DD-PBE0 on HSE06 geometries gives the N-N pair (N_O–N_O) in cubic diindium trioxide (charge +3, spin 1/2, about C1 symmetry, nucleus: In with 4 O at 2.06 to 2.12 Å and 2 N at 2.34 to 2.40 Å, 2.4 Å from the atom with the most spin) a CQ(¹¹⁵In) of 489 MHz and a net spin within the atom's Voronoi cell of 0.009 electrons. DD-PBE0 on HSE06 geometries gives a N interstitial in indium gallium zinc oxide (No. 10) (Ga and Zn ordered in rows, charge +2, spin 1/2, about Cs symmetry, nucleus: In with 6 O at 2.09 to 2.43 Å and 1 N at 2.20 Å, 2.2 Å from the atom with the most spin) a CQ(¹¹⁵In) of -152 MHz and a net spin within the atom's Voronoi cell of -0.003 electrons.